Simulation summary

In4Te2SeS in Cm, sheet, 2 layers
functional: PBE+D3(BJ)
remark: doubtful
electron affinity χ: 4.27 eV

WZ aluminium arsenide(10-10), 10.4 Å slab
functional: SCAN
electron affinity χ: 3.77 eV
expt.: AlAs (F-43m): electron affinity 3.5 eV (approximate value)

magnesium monoxide(001) in Fm-3m, No. 225, 12.8 Å slab
functional: HSE06@PBE
electron affinity χ: 1.41 eV
expt.: MgO (Fm-3m): electron affinity 1 eV

ZB gallium monoarsenide(110), 8.2 Å slab
functional: PBE
electron affinity χ: 3.88 eV
expt.: electron affinity 4.07 eV (single crystal, (110) face, photoelectric threshold minus gap)

ordered In0.4Ga0.6Sb(100) in Imm2, No. 44, 4.4 Å slab
functional: PBEsol
electron affinity χ: 3.87 eV

zinc-blende GaP in F-43m, (110) surface, 3.9 Å film
functional: PBEsol
electron affinity χ: 3.81 eV
expt.: electron affinity 3.45 eV (single crystal, (110) face, cleaved surface, approximate preliminary value, photoemission)

chalcostibite copper antimony disulphide(100), 6.0 Å slab
functional: r²SCAN+rVV10
electron affinity χ: 4.80 eV
expt.: CuSbS2 (Pnma): electron affinity 3.43 eV (XPS)

AlBNP in P3m1, (11-20) surface, 6.3 Å film
functional: HSE06@PBE
electron affinity χ: 3.03 eV

YSc2N3 in C2/m, (010) surface, 9.9 Å film
functional: PBE
electron affinity χ: 2.28 eV

alpha-plumbous oxide in P4/nmm, No. 129, 2D sheet, 4L
functional: rev-vdW-DF2
electron affinity χ: 2.80 eV

titanium(IV) oxide(B) in C2/m, No. 12, (001) slab, 12.7 Å slab
functional: LDA
electron affinity χ: 4.91 eV
expt.: TiO2 (rutile, P42/mnm): electron affinity 4 eV (single crystal, vacuum-reduced n-type, derived using Au work function 4.9 eV, Au Schottky barrier height)

SiO2 in Pna21, (100) surface, 5.1 Å film
functional: r²SCAN
electron affinity χ: 2.44 eV
expt.: SiO2 (amorphous): electron affinity 0.9 eV (300 K, approximate)

Al2CS(11-20) in P3m1, No. 156, 5.2 Å slab
functional: HSE06@PBE
electron affinity χ: 3.41 eV

NbVO5 in Cm, (010) surface, 5.5 Å film
functional: PBE0+D3(BJ)-ATM
electron affinity χ: 3.97 eV

Al2TeSe, As substituting for Te (site 3 of 3) in a sheet, 16.7% As
functional: PBE
electron affinity χ: 5.09 eV

SnPtSe4(110) in Imma, No. 74, 5.4 Å slab
functional: PBE
electron affinity χ: 5.14 eV